mBJ gives SnO₂ (P3₂21) a calculated smallest direct gap of 3.640 eV. Experimentally, SnO2 (P42/mnm) has a band gap of 3.5 eV (n-type electrode).
rigid-ion Morse (force field) predicts that MgZn₃O₄ (P3m1) (under biaxial strain of +2% in the (0001) plane, other dimensions fixed) has an energy relative to the unstrained cell of 9.237 meV/atom and a mean in-plane stress, positive in tension of 6.004 GPa.
DFT-PBEsol gives Sc₃InN₄ (R3̄m) (+2.4% [11̄00] uniaxial strain) a hole mass (harmonic mean over directions) of 0.393 m_e.
DFT-PBE predicts that NaSrIn₃P₄ (P4̄3m) (ε_biax = +1% in the (001) plane) has a volume of 28.7 Å³/atom.
PET-OMat-S (machine-learned potential) gives CoNiAl2 (Pm) a formation energy of -0.62 eV/atom.
DFT-PBE gives BaSrZr2O6 (P4/mmm) (+2.25% shear strain between [100] and [001]) (remark: doubtful) a hole mass (harmonic mean over directions) of 1.195 m_e.
DFT-PBEsol gives GdLaAg4Sn4 (P4mm) (+1% biaxial strain in the (110) plane) a volume of 23.7 Å³/atom.
DFT-PBEsol gives MgZnO₂ (P4/mmm) (-3% [100] uniaxial strain) an energy relative to the unstrained cell of 7.490 meV/atom and a uniaxial stress, positive in tension of -8.413 GPa.
HSE06@PBE predicts that Ga₂SeS (P6₃mc) (-1% [11̄00] uniaxial strain) has a calculated smallest direct gap of 2.086 eV.
DFT-PBEsol predicts that RuCrCN (P63mc) (at 2.5 GPa) has a density of states within about 0.2 eV of the Fermi level of 0.668 states/eV per atom.
DFT (LDA) predicts that Si₂GeO₆ (C222) (ε_biax = +2% in the (001) plane) has a mean electron effective mass of 0.54 m_e.
DFT-PBEsol gives Ga3NAs2 (P3m1) (on the lattice of Ga3NSb2) a density of states within about 0.2 eV of the Fermi level of 0.143 states/eV per atom.
MACE-MPA-0 (machine-learned potential) gives NaBiNb₂O₆ (P4mm) a lowest optical phonon at the zone centre (negative if imaginary) of 33.90 cm⁻¹.
DFT (LDA) gives LiBeAs (P4/nmm) (+2% uniaxial strain along [100]) (remark: without LO-TO splitting) a highest zone-center phonon frequency of 564 cm-1.
SevenNet-l3i5 (machine-learned potential) predicts that Al₄PAs₃ (Pmm2) (under biaxial strain of -2.4% in the (001) plane, other dimensions fixed) has an energy relative to the unstrained cell of 13.98 meV/atom and a mean in-plane stress, positive in tension of -4.373 GPa.
MACE-MPA-0 (machine-learned potential) predicts that Ga₄HfO₈ (C2/m) has a shear modulus (Hill average) of 62.41 GPa, a Young's modulus (Hill average) of 163.0 GPa, a Poisson's ratio (Hill average) of 0.306, a longitudinal speed of sound in a polycrystal of 6.025 km/s, a transverse speed of sound in a polycrystal of 3.187 km/s and an elastic Debye temperature of 461.1 K.
DFT-PBE predicts that a 2D form of SnS (uniaxial Δa/a_0 = +3.2%, with a the shortest lattice vector) (remark: doubtful: the k-points may have missed a band edge, or a crossing of bands) has a calculated band gap of 1.09 eV.
DFT-PBE gives HfSn3O8 (P2/m) a density of 7.250 g/cm³, a mean distance to the nearest neighbour of 2.092 Å, a lattice constant a of 4.846 Å, a lattice constant b of 3.233 Å, a lattice constant c of 9.688 Å and a β of the conventional cell of 90.21 °.
DFT-PBEsol gives Ru₂GeSi (P2₁) (+4.5% [100] uniaxial strain) a lattice constant a of 4.969 Å, a lattice constant b of 4.681 Å, a lattice constant c of 4.708 Å, a density of 9.187 g/cm³, a mean distance to the nearest neighbour of 2.409 Å and a shortest distance from Ge to its first shell of neighbours of 2.439 Å.
DFT-PBE gives a sheet of C (-3% biaxial strain in its plane) an energy relative to the unstrained cell of 66.05 meV/atom and a mean in-plane stress, positive in tension of -14.30 N/m.
GFN1-xTB (tight binding) predicts that SnSiGe₂ (I4̄2d) (+2% [001] uniaxial strain) has a lowest optical phonon at the zone centre (negative if imaginary) of 44.11 cm⁻¹.
PBE+D3(BJ) gives telluronevskite (Bi3TeSe2) (P-3m1) a formation energy of -0.27 eV/atom.
DFT (r2SCAN) predicts that Co₄GaGe₃ (R3) has a density of states within about 0.2 eV of the Fermi level of 0.287 states/eV per atom, a spin polarisation near the Fermi level of 18.72 % and a largest spin moment on one atom of 0.874 μB.
PET-MAD-S 1.6 (machine-learned potential) predicts that Li₁₂Au₄SO₁₁ (Amm2) (+1.5% [010] uniaxial strain) has an energy relative to the unstrained cell of 0.835 meV/atom and a uniaxial stress, positive in tension of 1.575 GPa.